With rev-vdW-DF2//r2SCAN+rVV10, we obtain for the reaction O-H* + GaEt3 → O-GaEt2* + C2H6 (first ligand exchange) on OH-terminated α-Al2O3(0001) with a bridging-OH coverage of 15.3 per nm² (surface cell area 1.37 nm²) (remark: r2SCAN+rVV10 missed its lab check on barriers; a higher saddle may lie on the way; a lower path may exist) an activation barrier (from the adsorbed state) of 1.26 eV, a transition-state energy (relative to the separated reactants) of 0.22 eV, a reverse barrier (from the adsorbed products) of 1.93 eV and an overall barrier (largest rise from any state to a later one, desorption included) of 1.26 eV.

Calculations on tricarbonyl(trimethylenemethane)ruthenium adsorbed on a full inhibitor layer of methanesulfonic acid (bound by MeSO3H + OH* → CH3SO3* + H2O; 0.7 per nm²) on methylated amorphous SiO2 (a model of SiOCH), with 2.8 Si-CH3 and 1.4 OH per nm² (1.45 nm² cell, gas at 10 Pa) with transition-state theory on r2SCAN+rVV10 (remark: not checked against measurements; one patch of a glass that a learned potential made; the slab may have a lower form; with estimated vibrations) yield a log10 of the equilibrium fractional coverage by the intact molecule, ignoring reactions (250 °C) of -9.9.

Calculations on one impact of a neutral 50 eV Ar atom on Si(100)-(2×1), with one Cl on each dimer atom (incident along the normal, on a line that passes 0.51 Å from Cl 1.9 Å above the top and 0.27 Å from Si at the top, slab at 0 K) with RPBE on r2SCAN geometries (remark: not checked against measurements; one trajectory, not a mean) yield a lasting energy change (of the relaxed slab and whatever left it, at rest, over the untouched slab and the free projectile) of 6.46 eV.

With LAK on r2SCAN geometries, we obtain for an O atom (bonded to 1 In, 1 Ga and 1 Zn; 2.85 Å from the defect) at an O vacancy holding one H (charge -1; as H on metal; the missing O was bonded to 2 Ga and 1 Zn; nearest metals Ga at 1.6 Å, Zn at 2.0 Å, In at 3.0 Å, Zn at 3.2 Å and Zn at 3.4 Å) in amorphous In-Ga-Zn oxide (In:Ga:Zn = 1:1:2) (remark: such values missed their lab check; a learned potential made the glass; it may ionize in a larger cell; metals trap two of the electrons, and in HSE06 such forms are almost never as stable as charge +1; includes a lasting rearrangement of the glass) a quadrupole coupling C_Q of ¹⁷O of 5.17 MHz.

With scalar-relativistic CCSD(T), we obtain for the Mn–Bi pair (neutral atoms, isolated) (most stable electronic state found, E = 0 for the dissociated atoms) (remark: not checked against measurements; lacks spin-orbit coupling, which matters here) an interaction energy (1.8 Å apart) of 7.276 eV, an interaction energy (2 Å apart) of 2.634 eV, an interaction energy (2.2 Å apart) of 0.631 eV and an interaction energy (2.4 Å apart) of -0.119 eV.

Calculations on the transition state of the gas-phase reaction HfCpCl3 + Si(OH)(NH2)3 → Hf(OSi(NH2)3)CpCl2 + HCl (singlet path; second reactant: a molecular model of a silanol on nitride; surface modeled: silicon nitride) with ωB97X-D3(BJ) (remark: another of the model's groups binds in the highest saddle, which may lie too low) yield a Hf-Cl distance (breaking bond) of 3.19 Å, a Hf-Cl Mayer bond order (breaking bond) of 0.28, a H-O distance (breaking bond) of 1.52 Å, a H-O Mayer bond order (breaking bond) of 0.15, a Hf-O distance (forming bond) of 2.11 Å and a Hf-O Mayer bond order (forming bond) of 0.70.

Calculations on a Zn atom (bonded to 5 O; 3.13 Å from the defect) at interstitial H (charge -1; as a hydroxyl; nearest metals Ga at 2.3 Å, In at 2.7 Å, In at 2.7 Å, Zn at 3.1 Å and In at 3.2 Å) in amorphous In-Ga-Zn oxide (In:Ga:Zn = 3:1:2) with HSE06 on r2SCAN geometries (remark: such values missed their lab check; a learned potential made the glass; metals trap two of the electrons, and in HSE06 such forms are almost never as stable as charge +1; includes a lasting rearrangement of the glass) yield a quadrupole coupling C_Q of ⁶⁷Zn of 13.3 MHz.

With r2SCAN+rVV10, we obtain for the etch step *Co + *Br → CoBr(g) (the Co is an adatom, and takes Br from the terrace) on Co(0001) with 1.2 Br per nm² on its terrace (0.84 nm² cell) (remark: not checked against measurements; the open-shell product is less sure) a reaction energy (to the separated products) of 4.00 eV.

With rev-vdW-DF2//r2SCAN+rVV10, we obtain for the reaction Ru(EtCp)2 → C14H17Ru* + H* (by C-H scission; Ru(EtCp)2 = bis(ethylcyclopentadienyl)ruthenium) at a full inhibitor layer of pyridine (bound by pyridine → pyridine*; 2.5 per nm²) on bare ruthenium(0001) (1.57 nm² surface unit cell) (remark: not checked against measurements; other bonds change too; the inhibitors move aside, over an unknown barrier) a transition-state energy (relative to the separated reactants) of 0.51 eV, an activation barrier (from the adsorbed state) of 1.30 eV, a shift of the transition-state energy by the inhibitor (inhibited less uninhibited surface, each at its best site) of 2.34 eV and a reaction energy (from the separated reactants to the adsorbed products) of -0.18 eV.

Calculations on thermal ALD of Mo on Mo(110) from MoCp(CO)2(NO), then O3, then H2 (doses: 10 Pa for 2 s then 100 Pa for 10 s then 100 Pa for 10 s, with 5 s purges) with a mean-field microkinetic model on optB88-vdW//rev-vdW-DF2 (worse than guessing on published processes) (remark: this model missed its lab check; the model has no sink for the precursor's carbon, so any that stays limits growth; no sign that the precursor is stable; saturation is unsure, as dense layers rebuild the surface) yield a highest temperature of the ALD window (scanned from 50 to 400 °C) of 400 °C.

With optB88-vdW//rev-vdW-DF2, we obtain for the SiBrN(CH3)2 adsorbate on a Mo/Si-terminated (110) slab of tetragonal MoSi2 (remark: the same calculation in rev-vdW-DF2 missed its lab check) a formation energy (against CH4(g), NH3(g), SiH4(g), HBr(g) and H2(g)) of -0.96 eV.

With DFT (r2SCAN), we obtain for the N_O defect in melt-quenched amorphous InGaZnO4 (quench rate: 3 K/ps) (charge +1, as N bonded to an O, with O bonded to In at 2.12 Å, In at 2.30 Å, and N bonded to Ga at 1.99 Å, Zn at 2.02 Å, In at 2.12 Å) (remark: a learned potential made the glass) a O-N bond length of 1.545 Å, a highest harmonic wavenumber of the defect's atoms, with the host held of 760 cm-1, a Bader charge of that O of -0.89 e and a Bader charge of that N of -0.91 e.

With LC-ωPBE-D3(BJ)/SMD//B3LYP-D4, we obtain for the aqueous oxidation of the Si-Sn bond of SiF3-SnH3 (a cluster model of SiGeSn) by peracetic acid (3 further explicit waters, etchant at 1 mol/L, multistep oxidation) (remark: this method missed its lab check) a Gibbs energy of the reactant complex relative to the separated reactants (25 °C) of 29.5 kJ/mol, a Gibbs energy of the first transition state relative to the separated reactants (Si-O forms and 2 H transfers, 25 °C) of 37.4 kJ/mol, a Gibbs energy of the intermediate relative to the separated reactants (adduct, 25 °C) of 26.9 kJ/mol, a Gibbs energy of the second transition state relative to the separated reactants (Sn-O forms, Si-Sn breaks, O-O breaks and 2 H transfers, 25 °C) of 54.6 kJ/mol and a Gibbs energy of the product complex relative to the separated reactants (25 °C) of -466.7 kJ/mol.

Calculations on a freestanding Hf0.5Zr0.5O2 membrane with (100) faces and 4 cation layers, derived from the polar oIII polymorph (Pca2_1) (polar along c, Hf and Zr ordered in alternate layers, after adsorption of 2 H2O on each face of the 26 Å² cell) with one-shot HSE06 on r2SCAN+rVV10 orbitals and geometries (remark: not checked against measurements; sensitive to the arrangement of H) yield a change in ionisation energy from the bare film (from the bulk band edge, mean of both faces) of -1.58 eV.

With rev-vdW-DF2, we obtain for gaseous Al2(C7H13N2)2(Me)4 (C7H13N2 has SMILES CC(C)[N-]C1=NCCC1) (from the crystal with space group P21/c, 2 formula units per primitive cell) a dipole moment of 0.00 D, a lowest harmonic wavenumber of 23 cm-1, a mean Al-N bond length of 1.950 Å and a mean Al-C bond length of 1.987 Å.

Calculations on copper diffusion by exchange with a vacancy in orthorhombic NiSi (#62) (substitutional on the Ni site, paired with a Ni vacancy, b < a < c setting) with DFT (r2SCAN) yield a Bader charge of Cu (in the lowest state) of -0.19 e, a magnetic moment of Cu (in the lowest state) of 0.0 μB, a relaxation volume (in the lowest state) of -2.0 Å³, a shortest Cu-Si distance (in the lowest state) of 2.31 Å and a shortest Cu-Ni distance (in the lowest state) of 2.61 Å.